Task: estimate the r²SCANh result for hexagonal SrZnOTe (P63mc) (-0.75% equibiaxial strain in (10-10)).
Answer: computed Eg^dir 3.057 eV

Task: estimate the DFT-LDA result for orthorhombic Ga3AlAsBi3 (Pmm2).
Answer: electronic density of states near the Fermi level (within about 0.2 eV) 0.061 states/eV per atom

Q: What does DFT (PBEsol) give for GaSc2In2N5 (C2/m)?
A: The formation energy from the elements is -0.76 eV per atom.

Q: What does DFT-LDA give for trigonal Y2S3 (P-3m1) (remark: without LO-TO splitting)?
A: The ω_max(Γ) is 323 cm-1.